Calculated properties

formula; symmetry; theory; electron MFP at 300 K from r²SCAN [nm]
NaSn; P4/mmm; phonons alone in r2SCAN, at 300 K; 5.8
hexagonal Ta2ZnC; P63/mmc; phonons alone in r2SCAN, at 300 K; 9.0
orthorhombic Ti3B4; Immm; phonons alone in r2SCAN, at 300 K; 12.0
rhombohedral SrCaN; R3m; phonons alone in r2SCAN, at 300 K; 36.2
hexagonal CaGaGe; P63/mmc; phonons alone in r2SCAN, at 300 K; 6.5
hexagonal SrZn5; P6/mmm; phonons alone in r2SCAN, at 300 K; 8.9
orthorhombic NiSi2P3; Imm2; phonons alone in r2SCAN, at 300 K; 13.5
LaPd2Si2; I4/mmm; phonons alone in r2SCAN, at 300 K; 7.6
tetragonal LaRu2P2; I4/mmm; phonons alone in r2SCAN, at 300 K; 3.3
NiAs-type CuSn; -; phonons alone in r2SCAN, at 300 K; 16.1
rhombohedral Li2PdCu2; R-3m; phonons alone in r2SCAN, at 300 K; 19.4
tetragonal ZrGeTe; P4/nmm; phonons alone in r2SCAN, at 300 K; 15.6
cubic Rh2CdIn; Fm-3m; phonons alone in r2SCAN, at 300 K; 43.5
tetragonal CeRhPN; P4/nmm; phonons alone in r2SCAN, at 300 K; 4.9
rhombohedral LiRhH2; R-3m; phonons alone in r2SCAN, at 300 K; 7.7
Ni2CuBe2Si; P-3m1; phonons alone in r2SCAN, at 300 K; 10.8